amorphous InGaZnO4, In atom (with a share of the trapped electrons; neighbours O at 2.11, 2.15 and 2.18 Å; nearest metal In at 2.84 Å; 1.31 Å from the defect) at an O vacancy (charge 0; the missing O was bonded to 3 In and 1 Zn; nearest metals In at 1.3 Å, In at 2.1 Å, Zn at 2.2 Å, In at 2.9 Å and Ga at 3.0 Å) by LAK on r2SCAN geometries (remark: such values missed their lab check, which had only other elements; a learned potential made the glass; the sign means little, as η is near 1) → quadrupole coupling C_Q of ¹¹⁵In 169 MHz, field-gradient asymmetry η 0.68
amorphous In2O3 (a-In2O3), In atom (neighbours O at 2.04, 2.11, 2.11, 2.14 and 2.17 Å; nearest metal In at 3.10 Å; 2.07 Å from the defect) at an O vacancy (charge +2; the missing O was bonded to 3 In; nearest metals In at 2.1 Å, In at 2.1 Å, In at 2.3 Å, In at 3.5 Å and In at 3.6 Å) by HSE06 on r2SCAN geometries (remark: such values missed their lab check, which had only other elements; a learned potential made the glass; includes a lasting rearrangement of the glass) → quadrupole coupling C_Q of ¹¹⁵In 195 MHz, field-gradient asymmetry η 0.60
gas-phase TaCl4⁺ production via e⁻ + TaCl4(NH2) → TaCl4⁺ + NH2 + 2e⁻ by PBE0-D3(BJ)//ωB97X-D3(BJ) (remark: not checked against measurements) → thermochemical threshold energy at 0 K 10.71 eV
bare TiN (100) substrate, C atom (bonded to H, O and C, and to Ti of the surface) of intact adsorbed benzaldehyde, coverage 0.86 per nm² by PBEsol ΔSCF on r2SCAN+rVV10 geometries (remark: its lab check passed, but had no case like this) → core-level C 1s binding energy (from the Fermi level, calibrated to one measured line) 285.31 eV
Si-I, substitutional Al atom paired with an O interstitial defect, charge 0, spin 1/2, about Cs symmetry, nucleus: Si with 4 Si at 2.36 to 2.37 Å, 3.66 Å from the atom with the most spin, mean of 2 alike by HSE06 (remark: this charge is never the stable one; probably depends on the cell's size; sensitive to the k-mesh; the isotropic part lacks core polarization) → isotropic ²⁹Si hyperfine coupling a -7.69 MHz, axial ²⁹Si hyperfine coupling b (A∥ = a + 2b) -3.79 MHz
AlH(N(CH3)2)2 adsorbed on Al-terminated θ-CuAl2(001) by RPBE//rev-vdW-DF2 (remark: the same calculation in rev-vdW-DF2 missed its lab check) → adsorption energy (negative if bound) -1.27 eV, formation energy (against Al(s), CH4(g), NH3(g) and H2(g)) 3.29 eV
cubic BN, H interstitial defect, charge +1, no free-carrier scattering, 1e20 defects/cm³, 300 K, relaxation-time approximation by r2SCAN + T-matrix and Boltzmann transport (remark: this method missed its lab check on dopants that give free carriers; the defect's scattering is probably a little low; rough, as an atom is too loosely held to be harmonic) → phonon frequency (below which 50% of the heat is carried) 7.5 THz, phonon mean free path (below which 50% of the heat is carried) 190 nm
oxygen-deficient antipolar Pbca Hf0.5Zr0.5O2 with cation fractions of 6.25% La and 3.12% Ti compensated by vacancies at 1.56% of the oxygen positions, stress-free, one quasi-random Zr15Hf14La2TiO63 cell by LDA (remark: not checked against measurements) → shortest edge of the pseudocubic cell 4.992 Å, middle edge of the pseudocubic cell 5.053 Å, longest edge of the pseudocubic cell 5.207 Å
(101) surface of α-cristobalite SiO2 with a single-silanol density of 4.9 nm⁻², surface O atom (bonded to H and Si, and to Ru of the adsorbate; 0.3 Å below the adsorbate-free surface's top heavy atom) beside the adsorbed product of the step O-Ru(C5H5)* + H2 → O-RuH* + CpH (earlier: RuCp2 binds at O-H and loses Cp as CpH), coverage 0.61 per nm² by HSE06 ΔSCF on r2SCAN+rVV10 geometries (remark: its lab check passed, but had no case like this; the product may have lower forms) → core-level O 1s binding energy (from the vacuum level of the adsorbate-free surface, calibrated to one measured line) 539.48 eV, core-level O 1s binding-energy shift (relative to the substrate's own line) 1.53 eV
bare RuAl (110) substrate, surface Ru atom (bonded to 6 Al and 4 Ru, and to C of the adsorbate; 0.1 Å above the adsorbate-free surface's top heavy atom; one of 2 alike) beside intact adsorbed CH3, coverage 1.00 per nm² by r2SCAN+rVV10 → shortest bond length Ru-Al 2.57 Å, longest bond length Ru-Al 2.64 Å, shortest bond length Ru-Ru 2.95 Å, longest bond length Ru-Ru 3.03 Å, bond length Ru-C (to the adsorbate) 2.28 Å
a single Cu adatom on one layer of pseudomorphic Pt on Ir(111) by r2SCAN+rVV10 (remark: this method missed its lab check on metal adatoms; the added element's arrangement is assumed) → adsorption energy from the free atom (negative if bound) -3.448 eV
aqueous [PbF2(H2O)], distorted trigonal pyramidal, singlet by B3LYP-D4/C-PCM with no outer waters → bond length from Pb to F 2.208 Å, bond length from Pb to water 2.548 Å
the Al adatom on Al/Cu-terminated D513 Cu2Al3(10-10), ideal cut, lowest-energy termination by RPBE + transition-state theory with r2SCAN vibrations (remark: the same calculation in r2SCAN missed its lab check on pure metals' adatoms; this ideal face wouldn't be stable in equilibrium) → log10 of the defect's own diffusion coefficient in cm²/s at 300 °C (along [010]) -9.5
rhombohedral LiNbO3 (R3c), Y-on-Li substitution by DD-RSH-CAM (remark: a further charge may be stable) → highest stable charge 2 e, lowest stable charge 0.00 e
H2S adsorbed on fluorinated wurtzite ZnO(10-10), with 11.9 F per nm², coverage 0.75 per nm², intact by r2SCAN+rVV10 (remark: the surface is metastable, as it has a lower form; a bond of the surface opens) → deformation energy of the surface 0.86 eV, deformation energy of the adsorbate 0.01 eV, interaction energy of the deformed adsorbate and surface -1.72 eV, nonlocal dispersion term of the adsorption energy -0.11 eV, zero-point energy change on adsorption 0.09 eV, highest harmonic wavenumber of the adsorbate 2530 cm-1
hydrolytic scission of the Si–N linkage of Si(OSiH3)(NH2)2-NHSiH3, a molecular model of silicon oxynitride, facilitated by H3PO4 in aqueous medium, 3 further explicit waters, etchant at 1 mol/L, associative path by ωB97M-V/SMD//B3LYP-D4 (remark: this method missed its lab check) → electronic energy of the reactant complex relative to the separated reactants -70.4 kJ/mol, electronic energy of the first intermediate relative to the separated reactants (adduct) -104.9 kJ/mol, electronic energy of the second transition state relative to the separated reactants (2 H transfers) -84.3 kJ/mol, electronic energy of the second intermediate relative to the separated reactants (adduct) -133.5 kJ/mol, electronic energy of the third transition state relative to the separated reactants (Si-O forms) -98.1 kJ/mol, electronic energy of the third intermediate relative to the separated reactants (adduct) -131.3 kJ/mol
isolated Ga⁰–Sb⁰ atom pair, lowest electronic state found, positive if the Sb end is positive by scalar-relativistic r2SCAN → dipole moment (0.7 Å apart) 1.48 D, dipole moment (0.8 Å apart) -0.92 D, dipole moment (0.9 Å apart) -0.12 D, dipole moment (1 Å apart) 0.11 D, dipole moment (1.1 Å apart) 0.02 D, dipole moment (1.2 Å apart) -0.18 D
H2O* + Cl* → HCl* + OH* step on the (111) surface of NiSi with mixed Ni/Si termination by r2SCAN+rVV10//rev-vdW-DF2 (remark: not checked against measurements) → reaction energy (each species adsorbed separately) 0.63 eV
surface reaction HCOO_ads → CO2_ads + H_ads on single-crystal Ru(10-15) by harmonic transition-state theory on r2SCAN+rVV10//rev-vdW-DF2 (remark: the same calculation in rev-vdW-DF2 missed its lab check on barriers) → log10 of the forward rate constant in s⁻¹ (200 °C) 3.2, log10 of the forward rate constant in s⁻¹ (300 °C) 4.8, log10 of the forward rate constant in s⁻¹ (400 °C) 6.0, log10 of the backward rate constant in s⁻¹ (300 °C, per site at unit coverages) 3.7
4H-SiC, C-site vacancy paired with a Si-site vacancy, 4H polytype, charge -1, spin 1/2, on the quasi-cubic site of C and the quasi-cubic site of Si, about Cs symmetry, nucleus: Si with 4 C at 1.84 to 1.90 Å, 1.84 Å from the atom with the most spin by DD-PBE0 on HSE06 geometries (remark: the isotropic part lacks core polarization) → isotropic ²⁹Si hyperfine coupling a 25.6 MHz, axial ²⁹Si hyperfine coupling b (A∥ = a + 2b) 0.68 MHz
*SiI3N(CH3)2 → *N(CH3)2 + *SiI3 on the Si-terminated (110) facet of Mo3Si by RPBE//rev-vdW-DF2 (remark: not checked against measurements; an adsorbate has partly split) → reaction energy (each species adsorbed separately) -1.32 eV
an extra Al atom in fluorosilicate glass (SiOF) with 7% F, charge 0, mean over cells' lowest sites by r2SCAN (remark: not checked against measurements; the glass is a bond-switching model) → solution energy (against bulk Al) 2.05 eV, solution energy (against a free Al atom) -1.53 eV
polar orthorhombic (Pca21) Hf0.5Zr0.5O2 with Bi on 18.8% of the cation sites and compensating vacancies on 4.69% of the O sites, stress-free, one quasi-random Hf13Zr13Bi6O61 cell, single domain, axis 1 the long one and 3 along the polarization as counted from fluorite by r2SCAN+rVV10 (remark: not checked against measurements) → piezoelectric constant e33 -0.15 C/m², piezoelectric constant e31 -0.66 C/m², piezoelectric constant e32 -1.58 C/m², piezoelectric constant e15 -0.07 C/m², piezoelectric constant e24 0.62 C/m²
isolated Be⁰–Pd⁰ atom pair, lowest electronic state found, classical scattering by the repulsive part of the potential, by centre-of-mass energy by scalar-relativistic MP2 (remark: not checked against measurements) → momentum-transfer cross section (at 100 eV) 2.19 Å², momentum-transfer cross section (at 300 eV) 1.22 Å², momentum-transfer cross section (at 1000 eV) 0.544 Å², momentum-transfer cross section (at 3000 eV) 0.230 Å²
Li adatom on a free-standing 1H-WS2 monolayer with a nearest-neighbour S divacancy in the top layer by rev-vdW-DF2 on r2SCAN+rVV10 geometries (remark: the same calculation in r2SCAN+rVV10 missed its lab check) → binding energy (at its deepest site, against the free atom, positive if bound) 2.33 eV, energy relative to the free atom (at the transition state for passing through) 2.82 eV, energy relative to an adatom on the pristine sheet (at its deepest site) -1.04 eV, energy relative to an adatom on the pristine sheet (at the transition state for passing through) 4.11 eV
loss of H⁺ and H2O from the neutral complex [Cu(C2HO4)(H2O)2] to form [Cu(C2O4)(H2O)]⁻ in water, ligand, in any protonation state: oxalate by r2SCAN-D4/SMD//B3LYP-D4 with no outer waters and a literature proton hydration energy (remark: the same calculation in ωB97M-V/SMD missed its lab check; the method's mean absolute error on like measurements is 4.0 log units) → pKa at 25 °C 2.9
adsorbate-free m-ZrO2(-111), etch step *OH + *OH → *O + H2O(g) (H2O forming from OH and a neighbouring OH; once the site has reacted with 2 HBr), 1.33 nm² cell by rev-vdW-DF2//r2SCAN+rVV10 (remark: not checked against measurements; a better way to the gas may need less; a higher saddle may lie on the way; the initial surface may have a lower form; the saddle covers only a later part of the step) → overall barrier (largest rise from any state to a later one, desorption included) 2.34 eV
gaseous VO(NH2)2, name: diamidooxovanadium by ωB97M-V without VV10//ωB97X-D3(BJ) → dipole moment 3.18 D
H adatom on clean β-Ga2O3(010), coverage 0.73 per nm² by RPBE-D3//r2SCAN+rVV10 (remark: not checked against measurements; a self-trapped state could be lower; the gap nearly closes, so it's sensitive to the cell and method; the surface is metastable, as it has a lower form) → adsorption energy (negative if bound) -2.57 eV, adsorption energy (against half a free H2 molecule) -0.28 eV
wurtzite GaN with Mg on 16.7% of the cation sites and Ge on 16.7% of the cation sites, stress-free, one quasi-random Ga32Mg8Ge8N48 cell by HSE06 (remark: the same calculation in r2SCAN+rVV10 missed its lab check) → optical permittivity perpendicular to c 4.99, optical permittivity along c 5.12
GaAs (space group F-43m) doped with 6.9×10²⁰ cm⁻³ Te occupying 3.12% of the As sublattice, periodic array of neutral dopants, at the undoped r2SCAN lattice, no spin-orbit coupling by r2SCAN (remark: not checked against measurements) → energy of the conduction valley at L relative to the band edge (undoped host) 0.409 eV, change on doping in the energy of the conduction valley at L relative to the band edge -0.018 eV
Pt5SnP (P4/mmm), r2SCAN structure by LAK + Boltzmann transport with a constant relaxation time (remark: the same calculation in r2SCAN missed its lab check on Hall coefficients for a constant mean free path; the lattice has imaginary phonons at 295 K in one or more functionals; a component's sign depends on the scattering that is assumed) → ordinary weak-field Hall coefficient at 295 K (negative if electron-like) (field along a) 1.23 ×10⁻¹⁰ m³/C, ordinary weak-field Hall coefficient at 295 K (negative if electron-like) (field along c) -2.84 ×10⁻¹⁰ m³/C, ordinary weak-field Hall coefficient at 295 K (negative if electron-like) (averaged over directions) -0.129 ×10⁻¹⁰ m³/C